Computed values

* Sn2CaBaO6 in P4/mmm, no. 123, on the lattice of BaPbSn2O6: GGA-PBEsol (remark: doubtful: the gap is so narrow that the bands may be inverted) orientationally averaged effective hole mass (harmonic average) 1.849 mₑ
* Ga3InS4 in P3m1, no. 156: r2SCAN+D3(BJ) orientationally averaged effective hole mass (harmonic average) 0.407 mₑ
* CuBiSeO in P4/nmm, no. 129, -2% biaxial strain in the (110) plane: r²SCAN orientationally averaged effective hole mass (harmonic average) 0.477 mₑ [experiment: CuBiSeO (P4/nmm): hole mass 0.8 m_e (polycrystal, 298 K, density-of-states, undoped, single parabolic band analysis with acoustic phonon scattering, Seebeck and carrier concentration)]
* 24R-SiC in R3m: GFN1-xTB (tight binding) orientationally averaged effective hole mass (harmonic average) 0.923 mₑ [experiment: SiC (α, hexagonal, P63mc): hole mass 1 m_e]
* pre-perovskite lead titanate, -2% uniaxial strain along [001]: GGA-PBE orientationally averaged effective hole mass (harmonic average) 1.281 mₑ, E_strain 2.604 meV per atom, applied uniaxial stress (σ > 0 for tension) -2.684 GPa
* AlSc2N3 in I-4m2, no. 119: GGA-PBEsol (remark: doubtful) orientationally averaged effective hole mass (harmonic average) 4.218 mₑ
* Al2AsP in P3m1, no. 156: GGA-PBEsol orientationally averaged effective hole mass (harmonic average) 0.346 mₑ
* Cd4S2SeTe in Cm, no. 8, -3% biaxial strain in the (001) plane: MS2 (remark: doubtful) orientationally averaged effective hole mass (harmonic average) 0.308 mₑ
* Sr2KAsBr2 in P-6m2, no. 187: GGA-PBEsol orientationally averaged effective hole mass (harmonic average) 0.979 mₑ, arithmetic mean of the Voigt and Reuss shear moduli 13.70 GPa, E_Hill 34.83 GPa, elastic tensor component C11 45.96 GPa, elastic tensor component C12 20.75 GPa
* InGaSe2 in P3m1: PBE+D3(BJ) orientationally averaged effective hole mass (harmonic average) 0.164 mₑ
* Ag3PS3 in R3c, no. 161, on the lattice of Ag3AsS3: r²SCAN orientationally averaged effective hole mass (harmonic average) 0.600 mₑ
* HfAlPbLaO6 in F-43m, no. 216: r²SCAN orientationally averaged effective hole mass (harmonic average) 0.894 mₑ
* Sn3Si5 in C2/c, no. 15: GGA-PBE orientationally averaged effective hole mass (harmonic average) 0.151 mₑ
* Mn3Nb3Li4Te2O16 in Cm, no. 8, +1.2% uniaxial strain along [010]: r²SCAN (remark: not the ground state) orientationally averaged effective hole mass (harmonic average) 6.964 mₑ, max. atomic spin moment ms 4.099 μB, E_strain 0.965 meV per atom, applied uniaxial stress (σ > 0 for tension) 1.983 GPa
* Ca4Se3Te in Cm, no. 8: GGA-PBEsol (remark: doubtful) orientationally averaged effective hole mass (harmonic average) 1.961 mₑ
* niobium oxyphosphate (NbPO5) in Cc, no. 9: GGA-PBE (remark: doubtful: the cell's symmetry or starting geometry may have kept it from a lower structure) orientationally averaged effective hole mass (harmonic average) 1.659 mₑ
* MgZn3O4 in P3m1, -3.6% biaxial strain in the (0001) plane: GGA-PBEsol orientationally averaged effective hole mass (harmonic average) 0.644 mₑ, E_strain 21.89 meV per atom, average in-plane stress (tensile positive) -8.254 GPa
* CuCrO2 in C2/m: GGA-PBEsol (remark: doubtful) orientationally averaged effective hole mass (harmonic average) 2.588 mₑ
* HfTi3O8 in C2/m, +1.2% shear strain between [001] and [010]: r²SCAN orientationally averaged effective hole mass (harmonic average) 2.333 mₑ, E_strain 0.606 meV per atom, shear stress τ 1.478 GPa
* La2YLuO6 in P3m1: GGA-PBEsol (remark: doubtful) orientationally averaged effective hole mass (harmonic average) 1.134 mₑ
* SnGe2Si3N8 in C2, no. 5, +2% biaxial strain in the (001) plane, other dimensions held: WC (remark: doubtful) orientationally averaged effective hole mass (harmonic average) 1.408 mₑ
* ZrHf3O8 in Pmm2, no. 25: revPBE (remark: doubtful) orientationally averaged effective hole mass (harmonic average) 1.193 mₑ
* WSnO5 in Pmc2_1, no. 26, +1% uniaxial strain along [001]: GGA-PBEsol orientationally averaged effective hole mass (harmonic average) 4.523 mₑ, E_strain 0.181 meV per atom, applied uniaxial stress (σ > 0 for tension) 0.311 GPa
* B4SbP3 in P-43m, no. 215, +3% biaxial strain in the (110) plane: GGA-PBE orientationally averaged effective hole mass (harmonic average) 0.309 mₑ, E_strain 25.06 meV per atom, average in-plane stress (tensile positive) 9.689 GPa